Calculated properties

Formula	Space group	Method	Remark	Result
SiB3 (100) (Imma) covered by NaF (100) (Fm-3m)	-	r2SCAN+rVV10 with HSE06 band edges	-	valence offset (film less substrate) -4.36 eV; conduction offset (film less substrate) 2.28 eV
PbTi0.25Ge0.75O3–CaSnO3 heterointerface on SrTiO3(001)	-	a dielectric-dependent hybrid + SOC	this method failed a lab check: barrier for electrons	electron barrier from the first layer into the second 0.873 eV
PtSeS/PdS2 van der Waals heterostructure	-	r2SCAN+rVV10 with HSE06 band edges	this method failed a lab check: barrier for holes	hole barrier from the lower sheet into the upper 0.381 eV
Fm-3m CoSi2(110) on Fm-3m CaS(100)	-	r2SCAN+rVV10 with HSE06 band edges	this method failed a lab check: a barrier's change between two metals on one substrate	electron barrier 1.39 eV; hole barrier 2.00 eV
Lu2Ti4Ga3N3	Cmcm	DFT-PBEsol	-	bulk modulus 147 GPa
YPaC3	P4/nmm	DFT (r2SCAN)	-	calculated band gap 0.00 eV
RbC9	Cmme	DFT (r2SCAN)	-	density 2.49 g/cm³; energy above competing phases 0 meV/atom; cohesive energy 6.98 eV/atom; states at Fermi level 0.19 per eV per atom
Zr3Re3OsBe2	P4322	DFT (r2SCAN)	-	volume 15.9 Å³ per atom
SnO2 (110) (P42/mnm)/SrNiF6 (10-10) (R-3m) interface	-	r2SCAN+rVV10	-	work of separation 0.632 J/m²; shortest distance across 2.11 Å; interface dipole 0.219 eV
MgAl2O4 spinel	Fd-3m	hybrid DFT (HSE06)	-	calculated least direct gap 7.19 eV
GaAl5O9	P-3	DFT (r2SCAN)	the crystal is unstable	energy given off on taking up solid Ni 0.02 eV per Ni atom
Zn2Mn3Cr3VSbS8	P31m	DFT (r2SCAN)	-	formation energy -0.79 eV per atom
W (100) (Im-3m)/MoP (10-10) (P-6m2) interface	-	r2SCAN+rVV10	-	work of separation 5.91 J/m²; shortest distance across 2.42 Å; contact potential -1.22 eV
VN (100) contact to 1L WSe2	-	r2SCAN+rVV10	-	unrelaxed work of separation 0.573 J/m²; spacing 3.00 Å; work function of the contact 3.79 eV; change of vacuum level on adding the sheet 0.151 eV
CaCl2 (010) (Pnnm) covered by LiF (100) (Fm-3m), fit 3	-	r2SCAN+rVV10 with HSE06 band edges	-	valence offset (film less substrate) -2.79 eV; conduction offset (film less substrate) 2.01 eV
LaY2BiTa2O12	P2/c	DFT (r2SCAN)	-	volume 13.1 Å³ per atom
F-43m SiGe(110) on P21/m PbTi3O7(100)	-	r2SCAN+rVV10 with HSE06 band edges	-	valence offset (film less substrate) 2.80 eV; conduction offset (film less substrate) 0.525 eV
CuScO2 (10-10) (P63/mmc)/CaO2 (001) (I4/mmm) interface	-	r2SCAN+rVV10	-	work of separation 0.798 J/m²; shortest distance across 2.19 Å; interface dipole 1.02 eV
Rb2HgO2 (001) (I4/mmm)/Ge (110) (Fd-3m) interface, fit 4	-	r2SCAN+rVV10	-	work of separation 0.235 J/m²; shortest distance across 3.51 Å; interface dipole -1.78 eV
NH4NaLi2Lu3Be2F17	R3	DFT (r2SCAN)	-	volume 10.5 Å³ per atom
Au (111) (Fm-3m)/NbSb2 (001) (C2/m) interface	-	r2SCAN+rVV10	-	work of separation 2.41 J/m²; shortest distance across 2.70 Å; contact potential 1.55 eV
CaS (100) (Fm-3m)/ZnAl2Se4 (001) (I-4) interface, fit 2	-	r2SCAN+rVV10	-	work of separation 0.633 J/m²; shortest distance across 2.40 Å; interface dipole -2.54 eV
Ru5Si3 (010) (Pbam)/MgO (100) (Fm-3m)	-	r2SCAN+rVV10 with HSE06 band edges	this method failed a lab check: a barrier's change between two metals on one substrate	electron barrier 3.17 eV; hole barrier 3.52 eV
Cu (110) (Fm-3m)/ZrSi2 (010) (Cmcm) interface, fit 2	-	r2SCAN+rVV10	-	work of separation 3.83 J/m²; shortest distance across 2.38 Å; contact potential 1.22 eV